Relaxed structures from a DFT study of an O vacancy near the interface of HfO2 on Ge(001)

They can include metastable forms and reference structures, such as a clean host or a free molecule. Learned potentials proposed many of the starting structures, and made any amorphous part.

A periodic cell (Ge176H8Hf74O171, charge +2), relaxed in HSE06:
429
Lattice="11.3521 11.3521 0 -11.3521 11.3521 0 -0.0988 -0.4446 27.7928" pbc="T T T"
Ge -0.259 8.819 0.423
Ge 0.365 2.428 0.539
Ge -3.107 5.5 0.542
Ge -5.36 7.927 0.467
Ge 5.845 7.964 0.483
Ge 0.428 13.84 0.474
Ge -0.227 20.075 0.514
Ge -8.689 11.389 0.573
Ge 2.689 11.408 0.591
Ge -3.22 16.886 0.556
Ge 3.307 5.003 0.692
Ge -2.561 11.327 0.668
Ge 8.807 11.275 0.683
Ge -6.241 14.601 0.679
Ge 5.161 14.606 0.674
Ge 3.356 16.358 0.653
Ge -1.484 7.041 1.671
Ge -4.226 9.793 1.72
Ge 7.087 9.785 1.71
Ge -1.532 18.356 1.713
Ge -7.154 12.717 1.917
Ge 4.232 12.735 1.923
Ge 4.284 18.261 1.907
Ge 1.475 4.083 1.973
Ge 4.212 6.912 1.955
Ge 1.304 9.931 1.96
Ge -1.231 12.775 2.037
Ge 1.516 15.459 1.958
Ge 1.332 21.254 1.984
Ge -1.261 1.373 2.098
Ge -4.424 15.463 2.07
Ge 6.968 15.489 2.062
Ge -0.042 5.62 3.169
Ge -5.67 11.229 3.186
Ge 5.685 11.234 3.201
Ge -0.041 16.951 3.169
Ge 2.832 19.765 3.243
Ge -2.832 8.419 3.252
Ge 2.776 8.433 3.261
Ge -2.833 14.11 3.345
Ge -2.87 19.769 3.258
Ge 8.507 14.11 3.364
Ge 5.633 5.617 3.48
Ge 0.018 11.29 3.508
Ge -8.556 14.016 3.459
Ge 2.817 14.034 3.454
Ge 5.657 16.967 3.475
Ge 0.028 22.601 3.531
Ge 1.388 18.341 4.644
Ge -1.43 4.242 4.713
Ge 1.368 6.994 4.669
Ge -7.094 9.848 4.672
Ge 4.242 9.855 4.672
Ge -4.258 12.62 4.678
Ge 7.09 12.624 4.699
Ge -1.426 15.585 4.714
Ge -4.249 7.07 4.773
Ge 7.085 7.064 4.781
Ge -1.47 9.825 4.76
Ge -7.142 15.495 4.809
Ge 4.228 15.506 4.811
Ge -1.48 21.156 4.767
Ge -9.931 12.672 4.92
Ge 1.428 12.687 4.905
Ge 2.776 5.601 6.141
Ge -0.02 8.406 6.132
Ge -5.658 14.065 6.127
Ge 5.69 14.07 6.143
Ge 2.782 16.955 6.136
Ge -0.01 19.74 6.119
Ge -0.037 2.812 6.192
Ge -2.837 5.64 6.173
Ge -5.698 8.47 6.162
Ge 5.642 8.474 6.164
Ge -8.468 11.229 6.209
Ge 2.878 11.241 6.21
Ge -2.884 11.255 6.163
Ge 8.48 11.258 6.165
Ge -0.033 14.161 6.194
Ge -2.837 16.987 6.165
Ge -4.268 4.179 7.548
Ge -7.155 7.035 7.544
Ge 4.197 7.027 7.544
Ge -4.265 15.523 7.537
Ge -1.467 1.359 7.571
Ge 1.391 4.222 7.607
Ge -1.427 7.045 7.606
Ge -9.956 9.812 7.55
Ge 1.402 9.815 7.558
Ge -4.291 9.874 7.606
Ge 7.071 9.878 7.595
Ge -7.056 12.687 7.596
Ge -1.468 12.702 7.56
Ge 4.287 12.693 7.607
Ge 1.401 15.577 7.602
Ge -1.414 18.379 7.596
Ge -0.021 -0.088 8.946
Ge -5.73 5.599 8.938
Ge 5.637 5.598 8.931
Ge -0.035 11.254 8.943
Ge -2.849 2.805 9.002
Ge 2.856 2.787 8.969
Ge -0.016 5.641 9.027
Ge -8.57 8.423 9.006
Ge 2.794 8.418 9.006
Ge -2.845 8.483 9.021
Ge 8.528 8.484 8.995
Ge -5.681 11.278 9.047
Ge 5.686 11.283 9.035
Ge -2.846 14.147 8.989
Ge 2.839 14.138 8.984
Ge -0.012 16.977 9.03
Ge 1.407 1.347 10.313
Ge -4.32 7.035 10.331
Ge 7.071 7.032 10.307
Ge 1.385 12.686 10.313
Ge -1.416 4.219 10.425
Ge 4.237 4.225 10.425
Ge 4.23 9.843 10.379
Ge -7.172 9.864 10.399
Ge -4.238 12.72 10.408
Ge 7.101 12.736 10.418
Ge -1.394 15.529 10.421
Ge 4.22 15.585 10.438
Ge 1.359 7.06 10.478
Ge -1.411 9.89 10.477
Ge 9.949 9.895 10.465
Ge 1.35 18.418 10.478
Ge 2.772 11.273 11.723
Ge -2.823 17.044 11.72
Ge 0.066 2.766 11.764
Ge -2.871 5.694 11.761
Ge -5.763 8.409 11.758
Ge 5.659 8.407 11.751
Ge -8.595 11.313 11.794
Ge 0.023 14.045 11.807
Ge -5.666 14.129 11.794
Ge 5.652 14.127 11.817
Ge 2.768 5.622 11.863
Ge -2.787 11.385 11.875
Ge 8.566 11.385 11.855
Ge 2.72 16.959 11.873
Ge -0.015 8.484 11.976
Ge -0.013 19.855 11.986
Ge -4.341 9.937 13.053
Ge 7.051 9.943 13.088
Ge 4.121 12.727 13.125
Ge -4.077 15.469 13.088
Ge -4.174 4.154 13.155
Ge 4.224 7.017 13.227
Ge -7.234 7.053 13.244
Ge -7.173 12.758 13.156
Ge -1.326 1.45 13.29
Ge 1.353 4.206 13.29
Ge -1.502 7.043 13.344
Ge 1.467 9.948 13.328
Ge 1.303 15.528 13.284
Ge -1.466 18.374 13.33
Ge -9.96 10.007 13.411
Ge -1.332 12.719 13.4
Ge -5.572 5.702 14.348
Ge -5.424 17.022 14.298
Ge -5.849 11.21 14.448
Ge 5.466 11.207 14.406
Ge -2.271 3.351 14.496
Ge -0.55 5.131 14.498
Ge -3.243 8.379 14.532
Ge -0.555 16.471 14.533
Ge 8.209 8.393 14.554
Ge 3.189 8.762 14.612
Ge 2.593 13.922 14.636
Ge -2.267 14.674 14.561
Ge 2.699 2.646 14.668
O -4.645 7.228 14.742
O 6.805 7.239 14.72
Ge -8.225 8.822 14.675
Ge 0.242 0.359 14.878
Ge 0.26 11.47 14.874
O 4.371 10.028 15.222
O -6.975 10.042 15.267
O 1.564 1.453 15.479
H 6.252 11.925 15.504
O 1.442 12.754 15.484
H -5.031 11.888 15.557
H -0.148 5.316 15.952
O -5.424 16.559 16.008
H -0.106 16.743 15.956
O -7.755 14.21 16.137
O 3.488 14.218 16.099
O 5.685 16.64 16.068
O -2.604 2.949 16.227
O 2.657 8.393 16.211
O -3.455 8.815 16.233
O -2.732 14.408 16.24
O 3.077 5.571 16.341
O -8.761 8.55 16.308
O 8.081 8.794 16.285
O -0.418 10.752 16.292
O 2.867 17.031 16.314
O 10.809 11.506 16.449
O -2.973 5.897 16.625
O -2.846 17.325 16.739
Hf -4.764 7.145 16.909
Hf 6.63 7.113 16.856
O 0.167 7.758 16.888
O -0.085 19.424 17.108
O 5.053 8.131 17.179
O 7.888 11.697 17.163
O 2.118 10.715 17.332
O 4.324 11.911 17.349
Hf 1.892 6.791 17.398
O -6.429 8.012 17.353
O -6.974 11.959 17.395
Hf -3.85 4.201 17.473
O -3.173 11.878 17.487
O -5.586 14.38 17.513
O 5.765 14.41 17.459
Hf -3.872 15.547 17.457
Hf 3.933 15.804 17.464
Hf 1.807 18.315 17.453
Hf 4.019 4.364 17.58
Hf -7.224 9.809 17.578
Hf 3.994 9.792 17.563
O -9.408 10.807 17.558
Hf 2.413 12.714 17.64
Hf -1.815 1.469 17.683
Hf -8.751 12.671 17.689
Hf 0.425 9.618 17.863
O -5.228 10.338 17.902
O 0.207 5.58 17.991
Hf -1.504 6.799 18.011
Hf -5.045 12.503 18.048
Hf 6.165 12.488 17.953
O 0.243 17.103 17.966
O 2.102 3.25 18.069
Hf -3.143 9.899 18.119
O 2.162 14.752 18.064
O -1.467 8.821 18.187
Hf 8.114 9.838 18.19
Hf 0.235 21.146 18.167
O 6.104 10.291 18.314
Hf -1.563 18.162 18.27
O -5.279 5.593 18.421
O 5.814 5.638 18.353
O -3.62 7.666 18.541
O 0.46 12.623 18.532
O 7.664 7.721 18.558
Hf -1.642 12.918 18.585
O -0.747 2.896 18.733
O 2.094 8.327 18.72
O 9.821 11.11 18.709
O 7.997 13.8 18.728
O 2.903 17.157 18.819
O -2.697 4.982 18.927
O 2.787 5.573 18.882
O -3.434 14.026 18.926
O -0.987 14.89 18.917
O -3.082 16.586 19.004
O 1.738 19.801 18.961
O -1.478 20.121 19.086
O -1.551 10.992 19.165
Hf 0.793 4.138 19.255
Hf 0.823 15.597 19.257
O -7.36 9.854 19.59
O 3.969 9.957 19.575
O -8.657 12.465 19.748
O 2.856 12.519 19.678
O 0.873 10.212 19.793
O 4.218 15.123 19.763
O -5.694 12.237 19.897
O 5.736 12.366 19.875
O -7.159 15.04 19.87
Hf -4.378 6.415 19.992
O -1.201 6.887 19.969
Hf -4.597 17.773 19.951
O -3.758 10.222 20.052
O -10.868 10.497 20.12
O 7.806 10.26 20.16
O -1.163 17.489 20.171
Hf -2.301 3.492 20.392
Hf -2.329 15.357 20.502
O -5.309 8.108 20.559
O 6.013 8.176 20.554
Hf 5.768 10.258 20.571
Hf 0.992 12.148 20.558
Hf 2.46 9.099 20.68
Hf -5.658 10.214 20.742
O -1.522 13.048 20.678
O 1.251 2.926 20.841
Hf 3.328 5.387 20.843
Hf -8.922 9.078 20.805
Hf 4.373 13.469 20.826
O 1.146 14.185 20.796
Hf 3.443 16.79 20.765
Hf 9.696 10.234 20.931
Hf -7.048 13.362 20.902
O 1.282 16.754 20.923
O -1.171 1.477 20.966
O 1.216 5.53 20.953
Hf -2.093 10.679 21.127
Hf 0.991 0.929 21.228
O -3.525 5.05 21.18
O 3.351 7.326 21.267
O 3.353 18.698 21.319
O -0.86 4.397 21.401
O -5.955 5.748 21.444
O 5.307 5.746 21.444
O -3.568 16.777 21.359
Hf -0.392 6.755 21.696
O -1.913 8.888 21.907
O 2.031 10.835 21.919
O -1.831 19.814 21.936
O 0.868 8.345 22.024
O 4.184 9.531 22.014
O -0.913 15.471 21.954
Hf -0.445 17.998 21.959
O 0.865 19.587 22.027
O -3.202 2.85 22.13
O -7.182 9.503 22.067
O -9.354 10.694 22.13
O -3.362 14.444 22.122
O -0.404 11.335 22.173
O 5.481 11.613 22.267
O -6.035 11.695 22.325
Hf -6.191 7.698 22.395
Hf 5.13 7.732 22.395
O -8.356 12.992 22.387
O 3.222 13.075 22.436
O 5.397 14.387 22.435
O 3.092 15.68 22.413
O 10.899 10.949 22.507
O 8.408 11.233 22.475
O -3.133 11.721 22.474
O -6.199 14.475 22.529
Hf 0.815 3.948 22.594
O 2.829 4.416 22.577
Hf 1.052 15.262 22.571
O -4.657 9.334 22.701
Hf -4.561 4.412 22.767
Hf -1.727 13.361 22.835
Hf -4.699 15.837 22.778
Hf -1.87 1.499 22.878
O 6.737 9.136 22.854
O 0.373 1.924 23.112
O -1.885 6.589 23.06
O -4.506 6.75 23.248
Hf 0.582 9.911 23.31
Hf 3.66 11.204 23.264
O 6.685 6.637 23.38
Hf -7.765 11.178 23.418
O 0.298 13.524 23.446
O -1.84 17.722 23.434
O 0.744 17.099 23.485
Hf 0.654 20.966 23.544
O 0.336 5.663 23.629
Hf -2.972 8.305 23.562
Hf 8.375 8.137 23.701
Hf 6.789 11.03 23.814
Hf -4.645 11.19 23.873
Hf 3.893 14.55 23.889
Hf -7.696 14.556 23.975
O 2.413 9.819 24.215
O -6.649 7.426 24.344
O 4.534 7.479 24.311
O -8.801 9.599 24.255
O -1.482 3.415 24.402
O -0.997 9.112 24.376
O -1.933 14.764 24.466
O 5.159 16.01 24.535
O -0.972 20.199 24.522
O -3.697 4.665 24.6
O 7.498 12.844 24.588
O 1.949 15.061 24.593
O 1.645 3.604 24.651
Hf -1.767 5.491 24.74
O -6.374 10.442 24.723
O 4.981 10.458 24.668
O -2.007 12.351 24.66
O -4.12 15.919 24.745
O -1.349 0.947 24.839
O 4.688 4.695 24.797
O -8.462 12.679 24.836
O -3.356 9.945 24.881
O 8.098 9.868 24.937
O 3.155 12.765 24.867
O -4.642 12.954 24.904
O 0.332 11.24 25.032
Hf 0.842 1.596 25.13
Hf -2.107 16.709 25.145
Hf -5.057 6.3 25.212
O -10.823 10.898 25.23
Hf 1.169 13.087 25.222
Hf 5.974 6.26 25.287
O -3.086 7.063 25.326
Hf 1.428 17.012 25.447
Hf 1.387 5.662 25.491
O -3.328 18.348 25.486
Hf -7.63 8.74 25.631
Hf 3.582 8.827 25.552
Hf -1.575 10.626 25.575
O 2.134 7.459 25.685
Hf 9.874 10.443 25.678
Hf -2.523 2.38 25.806
Hf -3.077 13.701 25.758
O 2.236 18.761 25.769
O -0.392 17.026 26.115
O -0.407 5.742 26.196
O -5.976 7.791 26.625
O 5.16 7.782 26.648
O -0.132 13.826 26.633
O -0.342 2.357 26.712
O 2.512 4.873 26.939
H 0.344 8.018 26.915
O 2.614 16.168 26.869
O 8.67 11.806 26.993
O -2.809 11.921 27.018
H 5.526 13.783 27.05
O -2.779 15.461 26.98
H 0.366 19.243 27.01
O -2.736 3.938 27.083
H -5.862 13.791 27.054
O -8.012 9.901 27.234
O 3.298 9.925 27.206
O -4.512 6.058 27.552
O -1.459 9.758 27.567
O -9.858 12.208 27.604
O 1.566 12.229 27.572
O -4.694 17.404 27.632
O 9.922 9.646 27.655

A periodic cell (Ge176H8Hf74O171), relaxed in HSE06:
429
Lattice="11.3521 11.3521 0 -11.3521 11.3521 0 -0.0988 -0.4446 27.7928" pbc="T T T"
Ge -0.28 8.827 0.414
Ge 0.291 2.34 0.483
Ge -3.14 5.507 0.534
Ge -5.413 7.946 0.501
Ge 5.818 7.95 0.509
Ge 0.396 13.84 0.515
Ge -0.269 20.098 0.465
Ge 8.762 11.251 0.633
Ge 2.671 11.415 0.619
Ge -3.257 16.877 0.577
Ge 3.265 4.96 0.666
Ge -8.723 11.33 0.659
Ge -2.596 11.327 0.692
Ge -6.269 14.574 0.677
Ge 5.136 14.606 0.669
Ge 3.338 16.361 0.664
Ge -1.502 7.041 1.654
Ge -4.254 9.796 1.743
Ge 7.068 9.771 1.708
Ge -1.558 18.37 1.691
Ge 1.409 4.032 1.908
Ge 4.162 6.882 1.934
Ge -7.175 12.699 1.933
Ge 4.215 12.743 1.933
Ge 4.25 18.255 1.936
Ge 1.28 9.926 1.96
Ge 1.496 15.465 1.971
Ge 1.276 21.205 2.018
Ge -1.327 1.348 2.069
Ge -1.26 12.767 2.061
Ge -4.462 15.446 2.078
Ge 6.942 15.49 2.054
Ge -0.059 5.6 3.137
Ge -2.843 8.413 3.247
Ge 2.75 8.42 3.248
Ge -5.691 11.229 3.208
Ge 5.667 11.226 3.195
Ge -0.07 16.96 3.16
Ge 8.478 14.103 3.349
Ge 2.795 19.746 3.271
Ge -2.894 19.763 3.256
Ge -8.601 14.015 3.436
Ge -2.863 14.109 3.355
Ge 5.589 5.607 3.472
Ge 0.003 11.279 3.513
Ge 2.802 14.037 3.461
Ge 5.645 16.964 3.481
Ge -0.024 22.601 3.521
Ge 1.342 6.981 4.649
Ge -1.449 4.236 4.691
Ge -7.12 9.844 4.677
Ge 4.219 9.843 4.658
Ge -4.277 12.618 4.692
Ge 7.068 12.621 4.69
Ge -1.451 15.588 4.707
Ge 1.359 18.324 4.658
Ge 4.168 4.135 4.799
Ge -4.256 7.067 4.769
Ge 7.052 7.053 4.767
Ge -1.482 9.815 4.758
Ge 9.839 9.801 4.766
Ge 4.216 15.503 4.811
Ge -9.965 12.666 4.901
Ge 1.413 12.68 4.902
Ge 2.75 5.603 6.133
Ge -0.036 8.391 6.125
Ge -5.692 14.066 6.122
Ge 5.675 14.064 6.136
Ge 2.767 16.941 6.132
Ge -0.035 19.743 6.111
Ge -0.058 2.813 6.179
Ge -2.844 5.634 6.163
Ge -5.706 8.468 6.151
Ge 5.616 8.467 6.154
Ge -8.497 11.234 6.199
Ge 2.862 11.229 6.202
Ge -2.885 11.251 6.155
Ge 8.454 11.26 6.162
Ge -0.052 14.154 6.178
Ge -2.865 16.987 6.156
Ge -4.279 4.174 7.532
Ge -7.163 7.027 7.52
Ge 4.172 7.027 7.543
Ge -4.292 15.523 7.529
Ge 1.373 21.165 7.537
Ge -1.484 1.362 7.56
Ge 1.37 4.228 7.597
Ge -1.435 7.033 7.607
Ge 1.384 9.805 7.553
Ge -4.288 9.871 7.586
Ge 7.044 9.873 7.58
Ge -7.084 12.688 7.592
Ge -1.476 12.698 7.557
Ge 4.275 12.682 7.593
Ge 1.386 15.557 7.584
Ge -1.438 18.382 7.579
Ge -0.038 -0.084 8.932
Ge -5.738 5.597 8.917
Ge 5.615 5.598 8.93
Ge -0.039 11.253 8.946
Ge -2.861 2.811 8.99
Ge 2.827 2.796 8.963
Ge -0.03 5.632 9.039
Ge -8.576 8.414 8.966
Ge 2.771 8.416 9.015
Ge -2.85 8.482 9.009
Ge 8.514 8.495 8.976
Ge -5.681 11.271 9.011
Ge 5.672 11.279 9.026
Ge -2.863 14.147 8.973
Ge 2.831 14.128 8.965
Ge -0.021 16.972 8.986
Ge 1.382 1.358 10.302
Ge -4.327 7.035 10.309
Ge 7.059 7.043 10.285
Ge -7.161 9.848 10.341
Ge 1.392 12.681 10.313
Ge -1.427 4.206 10.434
Ge 4.214 4.228 10.428
Ge 4.209 9.853 10.377
Ge 9.931 9.9 10.448
Ge -4.257 12.721 10.385
Ge 7.106 12.723 10.396
Ge -1.402 15.542 10.382
Ge 4.213 15.576 10.408
Ge 1.351 18.395 10.424
Ge 1.343 7.055 10.499
Ge -1.418 9.889 10.478
Ge -2.881 5.71 11.747
Ge -5.787 8.386 11.729
Ge 5.65 8.418 11.733
Ge -8.578 11.289 11.703
Ge -2.83 17.049 11.686
Ge 0.006 2.719 11.789
Ge 2.783 11.293 11.754
Ge -5.687 14.116 11.786
Ge 0.026 14.075 11.768
Ge 5.668 14.138 11.771
Ge 2.726 16.957 11.838
Ge 2.754 5.618 11.892
Ge -2.813 11.387 11.857
Ge 8.593 11.427 11.858
Ge 0.027 19.854 11.904
Ge -0.027 8.494 12.001
Ge -4.387 9.939 13.016
Ge 7.048 9.975 13.038
Ge -4.136 4.122 13.111
Ge -7.2 12.719 13.119
Ge 4.174 12.756 13.128
Ge -4.097 15.48 13.052
Ge -7.232 7.019 13.239
Ge 4.22 7.051 13.227
Ge 1.305 4.178 13.273
Ge -9.995 10.072 13.277
Ge -1.353 12.774 13.333
Ge 1.318 15.532 13.267
Ge -1.432 18.384 13.252
Ge -1.242 1.327 13.398
Ge -1.533 7.054 13.366
Ge 1.465 9.969 13.358
Ge -5.552 5.636 14.324
Ge -5.424 17.04 14.277
Ge 8.234 8.402 14.443
Ge -5.92 11.157 14.443
Ge 5.528 11.249 14.434
Ge -2.283 3.288 14.507
Ge -0.588 5.111 14.492
Ge -3.331 8.4 14.534
Ge -2.292 14.7 14.535
Ge -0.562 16.483 14.491
Ge 2.603 2.542 14.602
Ge -8.314 8.815 14.567
Ge 3.259 8.845 14.624
Ge 2.651 13.956 14.643
O -4.683 7.195 14.689
O 6.868 7.223 14.678
Ge 0.258 11.595 14.807
Ge 0.162 0.012 15.1
O -7.049 9.991 15.248
O 4.4 10.119 15.247
O -9.799 12.633 15.401
H 6.33 11.958 15.536
O 1.502 12.777 15.456
H -5.099 11.838 15.553
H -0.138 5.386 15.924
H -0.094 16.769 15.903
O -5.38 16.581 15.982
O -7.904 14.21 16.091
O 3.532 14.176 16.128
O 5.775 16.611 16.062
O 2.439 19.754 16.141
O -2.77 3.138 16.197
O 2.798 8.393 16.202
O 8.142 8.831 16.175
O -3.827 8.957 16.15
O -2.779 14.398 16.197
O -0.498 11.068 16.262
O 2.978 16.909 16.322
O 3.14 5.644 16.392
O -2.965 6.077 16.663
O -2.78 17.285 16.717
Hf 6.75 7.096 16.817
Hf -4.87 7.198 16.872
O -0.088 19.278 17.082
O 5.272 8.241 17.161
O -6.585 7.987 17.321
O 0.454 8.106 17.425
O 2.143 10.677 17.389
O -7.117 11.97 17.36
Hf 1.915 18.194 17.401
Hf -3.834 4.294 17.459
Hf 2.115 6.987 17.52
O -1.667 8.909 17.545
O -9.291 10.64 17.471
O 8.157 11.916 17.473
O 4.378 12.001 17.523
Hf -9.041 12.712 17.547
O -5.621 14.403 17.48
O 5.794 14.461 17.513
Hf -3.872 15.543 17.46
Hf 3.999 15.716 17.54
Hf 3.972 4.328 17.554
Hf -7.344 9.826 17.58
O -3.292 11.892 17.563
Hf 2.492 12.657 17.647
Hf 4.112 9.786 17.753
O 0.289 1.241 17.872
O 0.278 5.743 17.881
Hf 0.186 10.03 17.933
O -5.353 10.341 17.93
O 0.333 16.983 17.927
Hf -1.434 6.962 17.981
Hf 8.063 9.875 17.992
Hf -5.232 12.474 17.982
O 2.161 3.331 18.098
Hf -3.312 9.882 18.09
O 6.201 10.449 18.071
Hf 6.304 12.584 18.09
O 2.189 14.659 18.141
Hf 0.437 20.942 18.099
O 5.921 5.692 18.343
Hf -1.433 18.01 18.291
O -5.412 5.65 18.425
Hf -1.549 1.435 18.47
O -3.773 7.815 18.542
O 7.865 7.758 18.527
O 9.978 10.575 18.465
O 0.428 12.397 18.568
Hf -1.706 12.863 18.602
O 2.896 8.346 18.81
O 2.831 5.602 18.92
O -3.413 14.096 18.932
O 7.981 14.058 18.908
O -0.932 14.751 18.892
O 2.922 17.048 18.857
O 1.946 19.678 18.895
O -0.915 3.397 18.956
O -2.842 5.325 18.982
O -3.01 16.598 18.989
O -1.534 10.807 19.111
Hf 0.851 4.331 19.197
Hf 0.841 15.555 19.304
O -0.892 19.642 19.443
O -7.419 9.92 19.637
O -8.656 12.517 19.713
O 1.025 10.106 19.818
O 4.307 10.129 19.802
O 2.883 12.482 19.753
O -1.132 7.173 19.912
O -5.717 12.265 19.886
O 4.256 15.038 19.893
O -7.122 15.076 19.887
Hf -4.504 17.835 19.938
Hf -4.488 6.501 19.95
O 5.954 12.345 20.023
O 8.012 10.122 20.064
O -3.82 10.275 20.078
O -10.67 10.373 20.057
O -1.035 17.118 20.199
Hf -2.371 3.903 20.387
O -1.196 1.148 20.497
Hf -2.311 15.316 20.473
O -5.407 8.173 20.591
O 6.097 8.208 20.595
Hf 1.043 12.08 20.574
O -1.666 12.931 20.64
Hf 2.703 9.156 20.711
Hf 9.939 9.79 20.662
O 1.128 3.013 20.755
Hf -8.942 9.069 20.805
Hf -5.729 10.252 20.763
O 1.103 14.102 20.834
Hf 3.452 16.745 20.82
Hf 3.383 5.415 20.858
O 1.222 5.617 20.916
Hf 6.091 10.309 20.929
Hf -7.034 13.4 20.891
Hf 4.434 13.358 20.909
Hf 1.14 0.973 20.992
O 1.325 16.661 20.989
Hf -2.162 10.718 21.141
O -3.583 5.28 21.285
O -3.519 16.778 21.343
O 5.363 5.762 21.423
O 3.385 7.335 21.369
O 3.301 18.672 21.365
O -0.922 4.676 21.524
O -5.985 5.792 21.489
Hf -0.391 6.879 21.683
O -1.959 8.94 21.945
O -1.95 19.6 21.92
O 2.05 10.871 21.992
O -0.929 15.274 22.022
Hf -0.47 17.923 21.971
O 0.757 19.596 22.034
O -3.058 2.928 22.099
O 0.908 8.386 22.072
O -7.281 9.514 22.11
O -3.389 14.437 22.123
O 4.194 9.524 22.197
O -9.489 10.74 22.166
O -0.415 11.338 22.154
O -6.11 11.711 22.347
O -8.43 13.011 22.285
Hf -6.246 7.71 22.426
Hf 5.155 7.739 22.425
O 10.593 10.77 22.38
O 7.89 11.449 22.372
O 5.333 11.704 22.413
Hf 0.739 4.031 22.518
O 2.796 4.425 22.522
O -3.185 11.712 22.532
Hf 9.413 12.608 22.468
O 3.189 13.168 22.515
O 5.423 14.426 22.481
O -6.221 14.499 22.543
Hf 1.082 15.179 22.612
O 3.112 15.756 22.56
Hf -4.684 15.851 22.748
Hf -4.558 4.46 22.825
O 6.697 9.221 22.823
O -4.725 9.321 22.754
O 0.212 1.934 22.853
Hf -1.738 13.381 22.868
O -1.867 6.689 23.079
O -4.547 6.73 23.342
Hf 0.561 9.917 23.321
O 6.705 6.666 23.393
Hf -7.894 11.233 23.439
Hf 3.57 11.247 23.375
O 0.284 13.491 23.538
O 0.692 17.032 23.489
O -1.841 17.687 23.487
Hf 0.537 21.013 23.529
O 0.387 5.79 23.63
Hf -3.006 8.33 23.598
Hf 8.344 8.137 23.715
Hf -4.725 11.185 23.896
Hf 6.668 11.188 24.012
Hf -7.751 14.596 23.951
Hf 3.925 14.561 23.952
O 4.552 7.488 24.344
O -8.945 9.685 24.333
O 2.352 9.832 24.304
O -6.688 7.468 24.39
O -1.04 9.133 24.397
O -1.122 3.538 24.51
O 1.591 3.665 24.546
O 9.613 12.411 24.545
O -1.99 14.761 24.5
O -1.056 20.259 24.549
O -3.469 4.448 24.571
O 5.283 16.035 24.593
Hf -1.636 5.568 24.725
O -6.488 10.471 24.738
O -2.04 12.362 24.692
O -8.617 12.763 24.746
O 1.953 15.039 24.659
O -4.177 15.929 24.738
O 4.602 4.724 24.822
O 4.91 10.459 24.772
O 7.032 13.001 24.842
Hf 0.578 1.835 24.896
O 8.025 9.926 24.883
O -3.415 9.954 24.92
O 3.151 12.764 24.936
O -4.697 12.937 24.937
O -11.039 11.127 25.033
O 0.292 11.247 25.093
Hf -2.144 16.701 25.187
Hf 5.947 6.258 25.304
Hf -5.119 6.383 25.29
Hf 1.152 13.078 25.302
O -3.107 7.016 25.351
Hf -2.717 2.654 25.533
Hf 1.437 5.715 25.471
Hf 1.395 17.002 25.451
O -3.356 18.356 25.512
Hf -7.712 8.787 25.637
Hf 3.605 8.858 25.589
Hf -1.611 10.64 25.599
Hf 9.758 10.606 25.621
O 2.181 18.767 25.722
O 2.176 7.477 25.768
Hf -3.13 13.686 25.784
O -0.416 17.011 26.141
O -0.341 5.855 26.209
O -0.436 2.214 26.659
O -6.029 7.831 26.655
O 5.163 7.793 26.671
O -0.163 13.845 26.68
O 2.498 4.791 26.891
H 0.324 8.067 26.9
O 2.628 16.227 26.877
O 8.575 11.766 26.95
O -2.851 11.929 27.049
H 5.49 13.784 27.044
O -2.832 15.449 26.996
H 0.366 19.25 26.991
O -2.746 3.938 27.096
H -5.878 13.759 27.058
O -8.053 9.849 27.299
O 3.311 9.931 27.258
O -4.566 6.074 27.56
O 9.906 9.665 27.591
O -1.498 9.765 27.584
O 1.543 12.239 27.597
O -4.733 17.385 27.646
O -9.931 12.077 27.708
